DFT results

hafnium niobium oxide HfNbO₄ [P2₁] by SCAN (remark: the magnetic order is undecided) → largest site-resolved magnetic moment 0.47 μ_B, magnetization 0.17 T, absolute spin polarisation at the Fermi level 100 %, ferromagnetic stabilization energy relative to the lowest competing magnetic order 0.0 meV per magnetic atom
bismuth gold zirconium oxide Bi₁₆AuZr₁₅O₅₆ [P1] by DFT (r2SCAN) (remark: the magnetic order is undecided) → largest site-resolved magnetic moment 0.34 μ_B, magnetization 0.01 T
Ba₅Cu₂Cr₂O₇Te₂ [I4/mmm] by DFT (r2SCAN) → largest site-resolved magnetic moment 2.27 μ_B, magnetization 0.00 T, ferromagnetic stabilization energy relative to the lowest competing magnetic order -2 meV per magnetic atom
Ni4FeO5 [I4/m] by r²SCAN+U → largest site-resolved magnetic moment 3.41 μ_B, magnetization 0.00 T, ferromagnetic stabilization energy relative to the lowest competing magnetic order -103.4 meV per magnetic atom
gadolinium chromite (GdCrO₃) [Pnma] by BEEF-vdW (remark: the magnetic order is undecided) → largest site-resolved magnetic moment 6.81 μ_B, magnetization 0.00 T, ferromagnetic stabilization energy relative to the lowest competing magnetic order -37 meV per magnetic atom
BaCuO2 [P42/mmc] by r²SCANh → largest site-resolved magnetic moment 0.57 μ_B, magnetization 0.00 T
NaMg₅Cr₄Si₅O₂₀(AsO₄) [I-4c2] by r²SCAN+U → largest site-resolved magnetic moment 2.43 μ_B, magnetization 0.00 T, ferromagnetic stabilization energy relative to the lowest competing magnetic order -1 meV per magnetic atom
Ni3Pt6AuB [Cmcm] by DFT (r2SCAN) → largest site-resolved magnetic moment 1.03 μ_B, magnetization 0.00 T, absolute spin polarisation at the Fermi level 0.00 %, ferromagnetic stabilization energy relative to the lowest competing magnetic order -5.5 meV per magnetic atom
molybdenum selenide MoSe₄ [P4/mcc] by r²SCAN+rVV10 (remark: the magnetic order is undecided) → largest site-resolved magnetic moment 0.45 μ_B, magnetization 0.00 T, absolute spin polarisation at the Fermi level 0.00 %, ferromagnetic stabilization energy relative to the lowest competing magnetic order -6 meV per magnetic atom
EuIn15Te7Se16I [P1] by r²SCAN+rVV10 (remark: the magnetic order is undecided) → largest site-resolved magnetic moment 6.85 μ_B, magnetization 0.06 T, ferromagnetic stabilization energy relative to the lowest competing magnetic order 0.0 meV per magnetic atom
Ni2FeAl [Fm-3m] by DFT (r2SCAN) → largest site-resolved magnetic moment 3.09 μ_B, magnetization 0.94 T, absolute spin polarisation at the Fermi level 63 %, ferromagnetic stabilization energy relative to the lowest competing magnetic order 16 meV per magnetic atom
manganese lead germanide Mn₄PbGe [P4/nmm] by DFT (r2SCAN) → largest site-resolved magnetic moment 3.84 μ_B, magnetization 0.08 T, absolute spin polarisation at the Fermi level 15 %, ferromagnetic stabilization energy relative to the lowest competing magnetic order -123.5 meV per magnetic atom